Relaxed structures from a DFT study of Na on Ga's site in GaAl3P4 (P-43m)

They can include metastable forms and reference structures, such as a clean host or a free molecule. Learned potentials proposed many of the starting structures, and made any amorphous part.

A periodic cell (Al18Ga5NaP24, charge -1, net moment 1 μB), relaxed in HSE06:
48
Lattice="-5.4726 -5.4726 5.4726 -5.4726 5.4726 5.4726 -5.4726 0 -10.9453" pbc="T T T"
Al -8.184 -0.054 -8.201
P -6.81 1.348 -6.855
P -9.558 -1.368 -6.805
Ga -10.929 -0.007 -5.465
Ga -5.453 -0.012 -5.51
Al -8.197 2.716 -5.507
Al -8.178 -2.735 -5.419
P -12.271 -1.371 -4.099
P -6.795 -1.343 -4.098
P -9.567 1.373 -4.1
P -9.476 -4.005 -4.006
P -12.392 3.997 -4.021
Al -2.792 -0.056 -2.8
Al -10.887 -2.732 -2.714
Al -13.653 -0.056 -2.708
Al -8.21 -0.005 -2.746
Al -10.972 2.714 -2.724
P -4.082 -1.407 -1.36
P -6.839 1.365 -1.381
P -9.554 4.081 -1.38
P -6.831 -4.105 -1.343
P -9.571 -1.334 -1.329
P -12.308 1.345 -1.329
Al -8.197 -2.721 -0.002
Ga -10.954 -0.002 0.04
Ga -5.448 0.002 -0.044
Al -8.209 2.722 -0.001
P -9.585 -4.092 1.34
P -6.825 -1.337 1.349
P -12.325 -1.384 1.383
P -4.088 1.315 1.353
P -9.565 1.364 1.392
P -6.833 4.064 1.379
Al -10.95 -2.733 2.733
Al -5.394 -2.674 2.684
Al -13.682 0.026 2.737
Al -10.943 2.729 2.745
Al -5.415 2.7 2.735
Al -8.189 0.008 2.758
P -7.125 -3.814 3.813
P -4.013 3.993 4.013
P -9.604 -1.341 4.11
P -6.824 1.367 4.114
Na -5.566 -5.357 5.36
Al -8.264 -2.67 5.534
Ga -10.972 0.007 5.505
Al -8.198 2.699 5.527
P -9.571 1.315 6.863

A periodic cell (Al18Ga5NaP24, charge +1, net moment 3 μB), relaxed in DD-RSH-CAM:
48
Lattice="-5.4726 -5.4726 5.4726 -5.4726 5.4726 5.4726 -5.4726 0 -10.9453" pbc="T T T"
P -6.82 1.358 -6.856
P -9.588 -1.368 -6.823
Al -8.157 -2.691 -5.495
Ga -5.448 0.003 -5.483
Al -8.165 2.706 -5.45
P -6.816 -1.346 -4.103
P -9.562 1.364 -4.109
P -9.4 -3.932 -3.944
P -12.54 3.854 -3.872
Al -13.647 0.026 -2.76
Al -2.77 -0.022 -2.79
Al -10.961 -2.691 -2.711
Al -8.195 0.005 -2.745
Al -10.884 2.683 -2.683
P -6.83 -4.079 -1.364
P -4.101 -1.369 -1.385
P -9.56 -1.348 -1.371
P -6.837 1.38 -1.388
P -9.554 4.104 -1.368
P -12.306 1.354 -1.349
Al -8.201 -2.719 -0.011
Ga -10.925 -0.006 0.024
Ga -5.477 0.005 -0.034
Na -0.077 -0.025 0.05
Al -8.202 2.724 -0.009
P -9.573 -4.078 1.341
P -4.1 1.361 1.348
P -12.302 -1.375 1.373
P -6.843 -1.346 1.352
P -9.565 1.381 1.373
P -6.85 4.098 1.353
Al -10.936 -2.737 2.73
Al -5.441 -2.687 2.692
Al -8.206 0.006 2.728
Al -10.94 2.738 2.724
Al -5.506 2.709 2.695
Al -13.635 -0.019 2.764
Al -2.787 0.032 2.78
P -7.019 -3.915 3.912
P -3.946 3.939 3.945
P -9.588 -1.347 4.085
P -6.841 1.365 4.095
Al -8.261 2.681 5.425
Al -8.25 -2.683 5.488
Ga -10.963 -0.003 5.464
Ga -5.476 0.011 5.476
P -6.836 -1.362 6.832
P -9.595 1.347 6.846

A periodic cell (Al18Ga5NaP24, net moment 2 μB), relaxed in DD-RSH-CAM with forces of up to 0.10 eV/Å left:
48
Lattice="-5.4726 -5.4726 5.4726 -5.4726 5.4726 5.4726 -5.4726 0 -10.9453" pbc="T T T"
P -6.856 1.331 -6.852
P -9.59 -1.379 -6.826
Al -8.134 -2.697 -5.523
Ga -5.456 -0.006 -5.51
Al -8.223 2.725 -5.51
P -6.81 -1.357 -4.101
P -9.576 1.373 -4.109
P -9.315 -3.865 -3.847
Al -2.788 -0.07 -2.8
Al -8.216 0.003 -2.759
Al -10.978 2.725 -2.756
Al -10.996 -2.699 -2.673
Al -13.665 -0.05 -2.735
Al -5.477 2.721 -2.742
P -6.831 -4.103 -1.352
P -9.566 -1.352 -1.354
P -4.095 -1.406 -1.369
P -12.302 1.333 -1.371
P -6.845 1.356 -1.387
P -9.577 4.058 -1.372
Al -8.208 -2.738 -0.003
Ga -10.954 -0.006 0.029
Ga -5.461 -0.005 -0.036
Al -8.207 2.706 -0.003
P -9.585 -4.103 1.345
P -6.85 -1.353 1.349
P -12.32 -1.406 1.364
P -1.432 -1.423 1.429
P -4.112 1.333 1.366
P -9.569 1.356 1.382
P -6.838 4.061 1.365
Al -5.418 -2.699 2.668
Al -2.747 -0.053 2.727
Al -10.939 2.721 2.736
Al -5.44 2.725 2.749
Al -13.628 -0.069 2.793
Al -8.199 0.003 2.754
P -7.102 -3.863 3.84
P -9.606 -1.356 4.094
P -6.841 1.374 4.105
Na -5.47 -5.261 5.467
Al -8.281 -2.694 5.518
Ga -10.958 -0.005 5.5
Ga -5.47 0.004 5.468
Al -8.193 2.725 5.508
P -6.822 -1.379 6.819
P -9.562 1.33 6.847
P -9.506 -1.425 9.507

A periodic cell (Al18Ga5NaP24, charge -1, net moment 1 μB), relaxed in DD-RSH-CAM:
48
Lattice="-5.4726 -5.4726 5.4726 -5.4726 5.4726 5.4726 -5.4726 0 -10.9453" pbc="T T T"
P -6.828 1.355 -6.884
Ga -10.934 -0.001 -5.482
Ga -5.454 0.013 -5.496
Al -8.211 -2.7 -5.42
Al -8.142 2.662 -5.423
P -12.299 -1.375 -4.112
P -6.815 -1.327 -4.101
P -9.594 1.381 -4.078
P -9.48 -4.009 -4.019
Al -13.614 0.064 -2.787
Al -10.899 -2.722 -2.736
Al -5.485 -2.716 -2.72
Al -8.217 0.005 -2.736
Al -2.76 0.055 -2.739
Al -11.004 2.738 -2.714
P -4.088 -1.37 -1.376
P -6.864 1.394 -1.38
P -9.573 4.096 -1.386
P -6.833 -4.088 -1.334
P -9.58 -1.335 -1.34
P -12.323 1.373 -1.311
Na -16.295 -0.108 -0.116
Al -8.208 -2.711 0.007
Ga -10.957 0.001 0.038
Ga -5.476 0.01 -0.042
Al -8.233 2.743 0.003
P -9.592 -4.077 1.348
P -6.849 -1.319 1.349
P -4.085 1.355 1.335
P -12.337 -1.361 1.408
P -9.586 1.384 1.397
P -6.883 4.104 1.381
Al -10.949 -2.726 2.741
Al -5.523 -2.7 2.738
Al -8.218 0.009 2.75
Al -2.741 -0.048 2.722
Al -5.535 2.661 2.666
Al -13.688 0.06 2.763
P -3.813 3.8 3.804
P -6.931 -4.008 4.005
P -4.109 -1.369 4.108
P -9.605 -1.344 4.11
P -6.868 1.379 4.125
Al -8.208 -2.721 5.434
Ga -10.964 0.002 5.504
Al -8.239 2.734 5.527
P -9.618 1.369 6.871
P -6.924 4.005 6.914

A periodic cell (Al18Ga5NaP24, charge -2), relaxed in DD-RSH-CAM:
48
Lattice="-5.4726 -5.4726 5.4726 -5.4726 5.4726 5.4726 -5.4726 0 -10.9453" pbc="T T T"
P -6.825 1.339 -6.875
Ga -5.442 0.006 -5.525
Al -8.197 2.71 -5.525
Al -8.196 -2.717 -5.442
P -6.801 -1.329 -4.121
P -9.569 1.379 -4.103
P -9.457 -3.967 -3.982
P -12.419 3.974 -3.996
Al -8.215 -0.002 -2.751
Al -2.735 0.046 -2.752
Al -10.917 -2.714 -2.726
Al -5.481 -2.721 -2.728
Al -13.668 -0.045 -2.73
Al -10.991 2.703 -2.723
P -4.068 -1.387 -1.395
P -6.845 1.385 -1.403
P -9.556 4.073 -1.399
P -6.83 -4.096 -1.338
P -9.588 -1.325 -1.335
P -12.319 1.338 -1.325
Ga -5.453 0.001 -0.062
Al -8.207 -2.71 -0.003
Al -8.207 2.735 -0.002
Ga -10.963 0.001 0.054
P -9.585 -4.095 1.333
P -6.828 -1.322 1.328
P -4.096 1.339 1.317
P -12.347 -1.387 1.388
P -9.571 1.384 1.396
P -6.858 4.076 1.391
Al -10.936 -2.721 2.722
Al -5.499 -2.713 2.719
Al -13.68 0.046 2.745
Al -8.199 0 2.746
Al -2.748 -0.044 2.723
Al -5.424 2.704 2.716
P -6.955 -3.968 3.976
P -3.999 3.977 3.991
P -4.114 -1.369 4.115
P -9.611 -1.332 4.113
P -6.845 1.381 4.098
Al -8.216 -2.718 5.436
Na -5.471 -5.453 5.472
Ga -10.97 0.005 5.516
Ga -5.471 -0.004 5.468
Al -8.221 2.709 5.519
P -6.826 -1.368 6.824
P -9.592 1.34 6.87

A periodic cell (Al18Ga5NaP24, charge -1, net moment 1 μB), relaxed in DD-RSH-CAM:
48
Lattice="-5.4726 -5.4726 5.4726 -5.4726 5.4726 5.4726 -5.4726 0 -10.9453" pbc="T T T"
Al -8.181 -0.054 -8.201
P -6.813 1.353 -6.857
P -9.554 -1.371 -6.808
Ga -10.93 -0.008 -5.465
Ga -5.455 -0.012 -5.508
Al -8.199 2.718 -5.507
Al -8.18 -2.737 -5.419
P -12.275 -1.375 -4.095
P -6.8 -1.348 -4.094
P -9.566 1.376 -4.097
P -9.483 -4.012 -4.014
P -12.385 4.004 -4.028
Al -2.79 -0.057 -2.797
Al -10.886 -2.734 -2.716
Al -13.656 -0.056 -2.707
Al -8.211 -0.004 -2.746
Al -10.972 2.718 -2.726
Al -5.478 2.738 -2.739
P -4.08 -1.41 -1.361
P -6.842 1.366 -1.382
P -9.552 4.079 -1.382
P -6.835 -4.103 -1.349
P -9.567 -1.339 -1.332
P -12.312 1.349 -1.335
Al -8.196 -2.723 -0.001
Ga -10.954 -0.002 0.037
Ga -5.447 0.002 -0.041
Al -8.209 2.722 -0.001
P -9.583 -4.091 1.345
P -12.327 -1.387 1.384
P -6.827 -1.341 1.354
P -4.083 1.319 1.36
P -9.562 1.365 1.393
P -6.834 4.061 1.381
Al -5.394 -2.677 2.687
Al -13.684 0.026 2.734
Al -10.941 2.728 2.744
Al -5.415 2.702 2.737
Al -8.189 0.008 2.758
P -7.122 -3.819 3.816
P -4.019 4 4.02
P -9.6 -1.346 4.107
P -6.826 1.371 4.111
Na -5.569 -5.355 5.357
Al -8.262 -2.673 5.534
Ga -10.971 0.007 5.503
Al -8.195 2.701 5.527
P -9.567 1.319 6.866
